First-principles data

| Formula | Symmetry | System | Functional | Result |
|---|---|---|---|---|
| rhombohedral Li3MgZn6Al2 | R3m | - | r2SCAN+D3(BJ) | atomic volume 15.6 Å^3/atom |
| TiCo4Ga | F-43m | - | GGA-PBEsol | enthalpy of formation -0.25 eV/atom |
| cubic diamond (carbon) | - | +1.5% shear strain between [110] and [001] | SCC-DFTB (tight binding) | elastic strain energy 2.518 meV per atom; σ_shear 9.557 GPa |
| orthorhombic SrLaAuSTe2 | Cmcm | - | r²SCAN | atomic volume 29.4 Å^3/atom |